Simulation summary

When hexagonal WPCl (No. 187) (cell parameters taken from WPBr) is calculated with PBE+D3(BJ), the average nearest-neighbor distance ⟨dNN⟩ is 2.498 Å and the average distance from the Cl site to its 3 nearest neighbors is 2.534 Å.
We ran r²SCAN+D3(BJ) on monoclinic SnSSe (No. 8) ((001) biaxial strain, ε∥ = +2%, ε⊥ = 0) and found that its average nearest-neighbor distance ⟨dNN⟩ is 2.623 Å, its shortest S–neighbor distance in the first coordination shell is 2.575 Å and its maximum first-shell bond length around sulfur is 2.628 Å.
When trigonal In3Al2GaO9 (No. 164) (cell parameters taken from La3Al2GaO9) is calculated with DFT (PBE), the average nearest-neighbor distance ⟨dNN⟩ is 1.996 Å and the average distance from the In site to its 12 nearest neighbors is 2.708 Å.
When tetragonal ZrWO5 (No. 107) (cell parameters taken from TiWO5) is calculated with DFT (PBE), the average nearest-neighbor distance ⟨dNN⟩ is 1.820 Å and the average distance from the Zr site to its 5 nearest neighbors is 1.948 Å.
When HfZrGe2O8 (P2) (+2.25% shear strain between [010] and [001]) is calculated with DFT (r2SCAN), the average nearest-neighbor distance ⟨dNN⟩ is 1.913 Å, the shortest Hf–neighbor distance in the first coordination shell is 2.015 Å and the maximum first-shell bond length around hafnium is 2.186 Å.
When monoclinic Ag2CuIn3Sn2 (No. 6) ([010], [100] shear strain component = +2.25%) is calculated with DFT (PBE), the average nearest-neighbor distance ⟨dNN⟩ is 2.757 Å, the shortest Ag–neighbor distance in the first coordination shell is 2.815 Å and the maximum first-shell bond length around silver is 3.282 Å.
We ran DFT (r2SCAN) on cubic IrInP (No. 216) (cell parameters taken from IrInAs) and found that its average nearest-neighbor distance ⟨dNN⟩ is 2.679 Å and its average distance from the P site to its 4 nearest neighbors is 2.679 Å.
When monoclinic ordered Hf0.5Ti0.5O2 (No. 4) ((001) biaxial strain, ε∥ = +1.6%, ε⊥ = 0) is calculated with DFT (PBEsol), the average nearest-neighbor distance ⟨dNN⟩ is 1.995 Å, the shortest Hf–neighbor distance in the first coordination shell is 2.057 Å and the maximum first-shell bond length around hafnium is 2.234 Å.
When monoclinic ordered CuInS1.5Se0.5 (No. 5) (cell parameters taken from Cu2Ga2S3Se) is calculated with DFT (PBEsol), the average nearest-neighbor distance ⟨dNN⟩ is 2.260 Å and the average distance from the In site to its 4 nearest neighbors is 2.438 Å.
We ran DFT (LDA) on an isolated sheet of GaSBr and found that its average nearest-neighbor distance ⟨dNN⟩ is 2.426 Å, its out-of-plane distance between the outermost atoms is 5.510 Å, its unit-cell parameter a is 3.487 Å, its lattice parameter b is 4.943 Å and its average distance from the Ga site to its 6 nearest neighbors is 2.461 Å.
We ran DFT (PBEsol) on half-Heusler NiTiSb (cell parameters taken from NiMnSb) and found that its average nearest-neighbor distance ⟨dNN⟩ is 2.520 Å and its average distance from the Ti site to its 4 nearest neighbors is 2.520 Å.
We ran DFT (PBEsol) on orthorhombic Mg3Zn4S3Se4 (No. 44) ((001) biaxial strain, ε∥ = -4.5%, ε⊥ = 0) and found that its average nearest-neighbor distance ⟨dNN⟩ is 2.345 Å, its shortest Mg–neighbor distance in the first coordination shell is 2.370 Å and its maximum first-shell bond length around magnesium is 2.466 Å.